Calculated properties

Crystal  Symmetry  Case  Theory  Remark  Result  experimental value
Ti2Si2CrC5  P3m1  -  PET-OMat-S (machine-learned potential)  -  single-crystal elastic constant C44 43.88 GPa; Hill-averaged Poisson ratio 0.320; longitudinal sound speed in the polycrystalline material 8.408 km s⁻¹; aggregate shear-wave velocity V_S 4.324 km s⁻¹; Θ_D (elastic) 634.2 K  -
trigonal ordered Sc₄.₅Al₁.₅N  P3̄m1, trigonal  -  MACE-MPA-0 (machine-learned potential)  -  single-crystal elastic constant C44 50.97 GPa; Hill-averaged Poisson ratio 0.204; longitudinal sound speed in the polycrystalline material 6.987 km s⁻¹; aggregate shear-wave velocity V_S 4.262 km s⁻¹; Θ_D (elastic) 527.4 K  -
Ba2FeNi3P8  P-4m2  -  SevenNet-l3i5 (machine-learned potential)  -  single-crystal elastic constant C44 41.09 GPa; Hill-averaged Poisson ratio 0.325; longitudinal sound speed in the polycrystalline material 5.291 km s⁻¹; aggregate shear-wave velocity V_S 2.692 km s⁻¹; Θ_D (elastic) 345.0 K  -
tetragonal MnFeCoNi  I4̄m2, tetragonal  -  MEAM (force field)  -  single-crystal elastic constant C44 84.08 GPa; Hill-averaged Poisson ratio 0.340; longitudinal sound speed in the polycrystalline material 5.772 km s⁻¹; aggregate shear-wave velocity V_S 2.841 km s⁻¹; Θ_D (elastic) 420.4 K  MnFeCoNi (Fm-3m): Poisson's ratio 0.22 (polycrystal)
hexagonal CsLaS₂  P6₃/mmc, hexagonal  -  MACE-MPA-0 (machine-learned potential)  -  single-crystal elastic constant C44 17.88 GPa; Hill-averaged Poisson ratio 0.268; longitudinal sound speed in the polycrystalline material 3.864 km s⁻¹; aggregate shear-wave velocity V_S 2.175 km s⁻¹; Θ_D (elastic) 224.7 K  -
hexagonal ZrPtSi  P6̄2m, hexagonal  -  r2SCAN meta-GGA  -  single-crystal elastic constant C44 99.38 GPa; Hill-averaged Poisson ratio 0.304; longitudinal sound speed in the polycrystalline material 5.394 km s⁻¹; aggregate shear-wave velocity V_S 2.865 km s⁻¹; Θ_D (elastic) 374.9 K  -
tetragonal ZnScAlTe₄  I4̄, tetragonal  -  PET-OMAD-S (machine-learned potential)  -  single-crystal elastic constant C44 13.75 GPa; Hill-averaged Poisson ratio 0.349; longitudinal sound speed in the polycrystalline material 2.755 km s⁻¹; aggregate shear-wave velocity V_S 1.325 km s⁻¹; Θ_D (elastic) 139.7 K  -
tetragonal Sc₅Rh₄Pd  P4/mmm, tetragonal  -  MACE-MPA-0 (machine-learned potential)  -  single-crystal elastic constant C44 50.39 GPa; Hill-averaged Poisson ratio 0.326; longitudinal sound speed in the polycrystalline material 5.177 km s⁻¹; aggregate shear-wave velocity V_S 2.631 km s⁻¹; Θ_D (elastic) 341.0 K  -
hexagonal SrAuBi  P6₃/mmc, hexagonal  -  WC  -  single-crystal elastic constant C44 19.98 GPa; Hill-averaged Poisson ratio 0.279; longitudinal sound speed in the polycrystalline material 2.940 km s⁻¹; aggregate shear-wave velocity V_S 1.627 km s⁻¹; Θ_D (elastic) 175.3 K  -
LiScTi2O6  R3  -  SevenNet-l3i5 (machine-learned potential)  -  single-crystal elastic constant C44 34.93 GPa; Hill-averaged Poisson ratio 0.336; longitudinal sound speed in the polycrystalline material 7.086 km s⁻¹; aggregate shear-wave velocity V_S 3.520 km s⁻¹; Θ_D (elastic) 532.6 K  -
Ti3AlTe6  R-3  -  PET-OMat-S (machine-learned potential)  -  single-crystal elastic constant C44 29.49 GPa; Hill-averaged Poisson ratio 0.178; longitudinal sound speed in the polycrystalline material 3.005 km s⁻¹; aggregate shear-wave velocity V_S 1.881 km s⁻¹; Θ_D (elastic) 207.7 K  -
CaMnAl6  P4/mmm  -  MACE-MPA-0 (machine-learned potential)  doubtful: it relaxed to a cell whose proportions differ from the given one's by over 8%  single-crystal elastic constant C44 38.30 GPa; Hill-averaged Poisson ratio 0.298; longitudinal sound speed in the polycrystalline material 6.450 km s⁻¹; aggregate shear-wave velocity V_S 3.457 km s⁻¹; Θ_D (elastic) 428.2 K  -
trigonal SrCu₂GeSb₂  P3̄m1, trigonal  on the lattice of SrCu2SnSb2  PET-MAD-S 1.6 (machine-learned potential)  -  single-crystal elastic constant C44 14.29 GPa; Hill-averaged Poisson ratio 0.321; longitudinal sound speed in the polycrystalline material 3.168 km s⁻¹; aggregate shear-wave velocity V_S 1.626 km s⁻¹; Θ_D (elastic) 186.3 K  -
Sr4Te3  R-3m  -  GGA-PBEsol  -  single-crystal elastic constant C44 15.24 GPa; Hill-averaged Poisson ratio 0.275; longitudinal sound speed in the polycrystalline material 3.254 km s⁻¹; aggregate shear-wave velocity V_S 1.813 km s⁻¹; Θ_D (elastic) 176.4 K  -
trigonal BaPb₂Te₃  P3̄m1, trigonal  -  PET-MAD-S 1.6 (machine-learned potential)  -  single-crystal elastic constant C44 32.75 GPa; Hill-averaged Poisson ratio 0.266; longitudinal sound speed in the polycrystalline material 3.040 km s⁻¹; aggregate shear-wave velocity V_S 1.718 km s⁻¹; Θ_D (elastic) 169.7 K  -
cubic ZnRhTe  F4̄3m, cubic  on the lattice of MnRhTe  GGA-PBEsol  -  single-crystal elastic constant C44 23.27 GPa; Hill-averaged Poisson ratio 0.422; longitudinal sound speed in the polycrystalline material 4.264 km s⁻¹; aggregate shear-wave velocity V_S 1.563 km s⁻¹; Θ_D (elastic) 199.6 K  -
Sn6Se5S  P-62m  -  MACE-MPA-0 (machine-learned potential)  -  single-crystal elastic constant C44 28.52 GPa; Hill-averaged Poisson ratio 0.315; longitudinal sound speed in the polycrystalline material 3.500 km s⁻¹; aggregate shear-wave velocity V_S 1.819 km s⁻¹; Θ_D (elastic) 200.6 K  -
tetragonal Mg₃WPt₁₂  P4/mmm, tetragonal  -  EAM (force field)  -  single-crystal elastic constant C44 58.34 GPa; Hill-averaged Poisson ratio 0.400; longitudinal sound speed in the polycrystalline material 3.872 km s⁻¹; aggregate shear-wave velocity V_S 1.579 km s⁻¹; Θ_D (elastic) 212.5 K  -
rhombohedral PbCdSSe  R3̄m, rhombohedral  -  PET-MAD-S 1.6 (machine-learned potential)  -  single-crystal elastic constant C44 31.92 GPa; Hill-averaged Poisson ratio 0.315; longitudinal sound speed in the polycrystalline material 3.628 km s⁻¹; aggregate shear-wave velocity V_S 1.886 km s⁻¹; Θ_D (elastic) 215.9 K  -
tetragonal MnFe₅Ni₂  I4/mmm, tetragonal  -  MEAM (force field)  -  single-crystal elastic constant C44 113.4 GPa; Hill-averaged Poisson ratio 0.334; longitudinal sound speed in the polycrystalline material 5.647 km s⁻¹; aggregate shear-wave velocity V_S 2.821 km s⁻¹; Θ_D (elastic) 414.7 K  -
trigonal RbCoCrF₆  P312, trigonal  -  GGA-PBEsol  -  single-crystal elastic constant C44 10.79 GPa; highest spin moment of any atom 2.808 Bohr magnetons; Hill-averaged Poisson ratio 0.358; longitudinal sound speed in the polycrystalline material 3.930 km s⁻¹; aggregate shear-wave velocity V_S 1.850 km s⁻¹; Θ_D (elastic) 245.4 K  -
tetragonal CsLi₂Cl₃  P4̄m2, tetragonal  -  SevenNet-0 (machine-learned potential)  -  single-crystal elastic constant C44 11.95 GPa; Hill-averaged Poisson ratio 0.302; longitudinal sound speed in the polycrystalline material 3.572 km s⁻¹; aggregate shear-wave velocity V_S 1.902 km s⁻¹; Θ_D (elastic) 213.2 K  -
tetragonal Ba₅AuZn₄  P4/mmm, tetragonal  -  PET-MAD-S 1.6 (machine-learned potential)  -  single-crystal elastic constant C44 16.87 GPa; Hill-averaged Poisson ratio 0.261; longitudinal sound speed in the polycrystalline material 2.915 km s⁻¹; aggregate shear-wave velocity V_S 1.657 km s⁻¹; Θ_D (elastic) 170.7 K  -
trigonal BaSbAsO₆  P312, trigonal  -  MACE-MPA-0 (machine-learned potential)  -  single-crystal elastic constant C44 36.22 GPa; Hill-averaged Poisson ratio 0.282; longitudinal sound speed in the polycrystalline material 5.457 km s⁻¹; aggregate shear-wave velocity V_S 3.007 km s⁻¹; Θ_D (elastic) 402.5 K  -
SnSi5N8  F-43m  -  HSE06 hybrid DFT  -  single-crystal elastic constant C44 279.9 GPa; Hill-averaged Poisson ratio 0.226; calculated Vickers hardness (empirical relation) 30.14 GPa; longitudinal sound speed in the polycrystalline material 10.72 km s⁻¹; aggregate shear-wave velocity V_S 6.375 km s⁻¹; Θ_D (elastic) 1012 K  -
KCrF2Cl2  P4/mmm  -  MACE-MPA-0 (machine-learned potential)  not the ground state  single-crystal elastic constant C44 12.08 GPa; Hill-averaged Poisson ratio 0.264; longitudinal sound speed in the polycrystalline material 5.456 km s⁻¹; aggregate shear-wave velocity V_S 3.088 km s⁻¹; Θ_D (elastic) 367.2 K  -
tetragonal Zr₂MnIr₂CoAl₂  P4̄m2, tetragonal  -  MACE-MPA-0 (machine-learned potential)  -  single-crystal elastic constant C44 99.98 GPa; Hill-averaged Poisson ratio 0.328; longitudinal sound speed in the polycrystalline material 5.117 km s⁻¹; aggregate shear-wave velocity V_S 2.587 km s⁻¹; Θ_D (elastic) 346.8 K  -
tetragonal CrCo₂PtN  P4/mmm, tetragonal  -  SevenNet-l3i5 (machine-learned potential)  -  single-crystal elastic constant C44 63.56 GPa; Hill-averaged Poisson ratio 0.359; longitudinal sound speed in the polycrystalline material 5.598 km s⁻¹; aggregate shear-wave velocity V_S 2.623 km s⁻¹; Θ_D (elastic) 393.6 K  -
rhombohedral CdGa₄P₄S  R3m, rhombohedral  -  PET-OMAD-S (machine-learned potential)  -  single-crystal elastic constant C44 33.18 GPa; Hill-averaged Poisson ratio 0.280; longitudinal sound speed in the polycrystalline material 5.372 km s⁻¹; aggregate shear-wave velocity V_S 2.969 km s⁻¹; Θ_D (elastic) 357.6 K  -
Ir5Cu  P4/mmm  -  SevenNet-l3i5 (machine-learned potential)  -  single-crystal elastic constant C44 138.8 GPa; Hill-averaged Poisson ratio 0.349; longitudinal sound speed in the polycrystalline material 4.670 km s⁻¹; aggregate shear-wave velocity V_S 2.247 km s⁻¹; Θ_D (elastic) 311.6 K  -
tetragonal NbVN  P4/nmm, tetragonal  -  HSE06 hybrid DFT  -  single-crystal elastic constant C44 125.5 GPa; Hill-averaged Poisson ratio 0.287; longitudinal sound speed in the polycrystalline material 8.019 km s⁻¹; aggregate shear-wave velocity V_S 4.383 km s⁻¹; Θ_D (elastic) 646.2 K  -
tetragonal CuIn₂BiSe₂  I4̄m2, tetragonal  -  GGA-PBEsol  -  single-crystal elastic constant C44 17.50 GPa; Hill-averaged Poisson ratio 0.364; longitudinal sound speed in the polycrystalline material 3.295 km s⁻¹; aggregate shear-wave velocity V_S 1.522 km s⁻¹; Θ_D (elastic) 167.6 K  -